Simulation summary

| crystal | space group | case | method | percentage ratio of third-order to harmonic forces under classical thermal sampling | percentage contribution of four-phonon processes to the scattering of heat-carrying phonons | percent of lattice heat conduction due to interband phonon tunneling |
|---|---|---|---|---|---|---|
| Ca3 Li1 O6 Ru1 | No. 167 | calculated at 300 K | r2SCAN meta-GGA | 16 | 14 | 19 |
| α-CoV2O6 | C2/m | at 600 K | r2SCAN+U | 21 | 16 | 25 |
| BaCuSi2O6 (Han purple) | No. 142 | calculated at 600 K | r2SCAN meta-GGA | 20 | 26 | 62 |
| TiOF2 | C2221 | at 300 K | r2SCAN+rVV10 | 16 | 8 | 13 |
| Co2 S4 Zn1 | No. 227 | calculated at 600 K | r2SCAN meta-GGA | 19 | 9 | 3 |
| AlCrSbO6 | P42nm | at 300 K | r2SCAN+U | 12 | 2 | 3 |
| CuCrSnS4 | Imma | at 300 K | r2SCAN meta-GGA | 17 | 8 | 2 |
| O12 Rb2 Te1 W3 | No. 159 | calculated at 300 K | r2SCAN meta-GGA | 15 | 20 | 31 |
| LaNbO4 (lanthanum niobate) | No. 13 | calculated at 300 K | r2SCAN meta-GGA | 14 | 6 | 7 |
| Fe1 Ga1 O6 Te1 | No. 163 | calculated at 600 K | r2SCAN+U | 18 | 6 | 13 |
| Cs1 Se3 Y1 Zn1 | No. 63 | calculated at 600 K | r2SCAN+rVV10 | 29 | 21 | 16 |
| VO(SeO3) (vanadyl selenite) | No. 14 | calculated at 300 K | r2SCAN+U | 15 | 13 | 11 |
| CoPt3O6 | Cmmm | at 600 K | r2SCAN+U | 16 | 13 | 2 |
| Ba2 Fe1 La1 O6 | No. 225 | calculated at 600 K | r2SCAN+U | 21 | 29 | 24 |
| MgO | Fm-3m | at 600 K | r2SCAN meta-GGA | 17 | 20 | 1 |
| α-PbO2-type magnesium fluoride | - | calculated at 600 K | r2SCAN meta-GGA | 24 | 13 | 14 |
| CuUO4 | P21/c | at 600 K | r2SCAN meta-GGA | 22 | 11 | 11 |
| Bi2 Ca1 O4 | No. 12 | calculated at 300 K | r2SCAN+rVV10 | 17 | 9 | 7 |
| Ga2 In1 N3 | No. 9 | calculated at 600 K | r2SCAN meta-GGA | 21 | 10 | 1 |
| tetragonal scheelite bismuth vanadate | - | calculated at 300 K | r2SCAN meta-GGA | 15 | 21 | 39 |
| Al2S3 (aluminum sulfide) | No. 9 | calculated at 300 K | r2SCAN meta-GGA | 17 | 12 | 1 |
| Fe2 Ni1 O12 P3 | No. 167 | calculated at 600 K | r2SCAN+U | 23 | 28 | 50 |
| Al1 Bi1 Pt2 Zr2 | No. 122 | calculated at 300 K | r2SCAN meta-GGA | 13 | 3 | 1 |
| Br1 Cr2 I1 S2 | No. 25 | calculated at 600 K | r2SCAN+rVV10 | 23 | 18 | 3 |
| O5 Te1 Zr1 | No. 15 | calculated at 300 K | r2SCAN meta-GGA | 13 | 5 | 4 |
| K1 O2 Tl1 | No. 166 | calculated at 300 K | r2SCAN meta-GGA | 23 | 7 | 5 |
| EuZrS3 | Pnma | at 300 K | r2SCAN meta-GGA | 19 | 13 | 11 |
| Co3 Mg1 Ni1 O8 | No. 166 | calculated at 600 K | r2SCAN+U | 19 | 6 | 6 |
| As2Se3 (arsenic triselenide) | No. 12 | calculated at 300 K | r2SCAN+rVV10 | 18 | 11 | 16 |
| MnP-type zirconium monotelluride | - | calculated at 300 K | r2SCAN meta-GGA | 17 | 4 | 1 |
| olivine-type Mg2GeSe4 | - | calculated at 300 K | r2SCAN meta-GGA | 18 | 6 | 9 |
| Ca2LaRuO6 | P-1 | at 300 K | r2SCAN meta-GGA | 16 | 12 | 18 |